DFT results

We ran HSE on Cd4KRbCs2P4 in C2/m and found that its calculated minimum direct energy gap is 1.006 eV.

We ran HSE on UCa2Sb2O10 in C2/m and found that its calculated minimum direct energy gap is 4.307 eV.

When barium tungsten oxide (BaWO4) in Cmcm is calculated with r²SCAN50, the calculated minimum direct energy gap is 6.474 eV.

We ran HSE on scandium telluride (Sc2Te3) in Fddd (under biaxial strain of +1.5% in the (100) plane) and found that its calculated minimum direct energy gap is 0.722 eV, its strain-induced change in total energy is 3.405 meV per atom and its average in-plane stress (σ_xx + σ_yy)/2 (tensile > 0) is 1.144 GPa.

When ZnHg4SeTe4 in I-4m2 (under biaxial strain of +1% in the (001) plane) is calculated with HSE, the calculated minimum direct energy gap is 0.218 eV.

We ran TM on Al3Ga4P3As4 in Imm2 and found that its calculated minimum direct energy gap is 1.329 eV.

We ran evGW0@r²SCAN on zinc-blende CdSe in F-43m (+2.4% equibiaxial strain in (110), other strain components zero) and found that its calculated minimum direct energy gap is 1.438 eV. Experimentally, unstrained CdSe (sphalerite, F-43m) has a band gap of 1.7 eV (300 K, direct).

When Al2Ag2S3Te in C2 is calculated with PBEsol+D3(BJ), the calculated minimum direct energy gap is 1.469 eV.

When AlIn3SbP2As in Ima2 (under biaxial strain of +1% in the (001) plane) is calculated with PBE0, the calculated minimum direct energy gap is 1.375 eV.

When MgAg2SiO4 in I-4 (pressurized to 4 GPa) is calculated with HSE, the calculated minimum direct energy gap is 2.829 eV.

When orthorhombic BeSiN2 (-1.6% [010] uniaxial strain) is calculated with HSE06@PBE, the calculated minimum direct energy gap is 6.643 eV.

We ran HSE on Cs2GeCl5Br in I4mm (+3% [001] uniaxial strain) and found that its calculated minimum direct energy gap is 3.339 eV, its hole effective mass (harmonic mean over directions) is 1.821 m_0, its strain-induced change in total energy is 0.747 meV per atom and its σ (uniaxial, tension positive) is 0.284 GPa.

When barium titanium tin oxide (Ba2TiSnO6) in Pmm2 is calculated with LAK, the calculated minimum direct energy gap is 3.606 eV.

When 6H-Ta2SrBa3O9 (pressurized to 6 GPa) is calculated with r²SCAN, the calculated minimum direct energy gap is 4.620 eV.

When Ga2B2P3Sb in R3m is calculated with HSE, the calculated minimum direct energy gap is 1.307 eV.

We ran rVV10 on IrI3 in C2/m and found that its calculated minimum direct energy gap is 1.041 eV.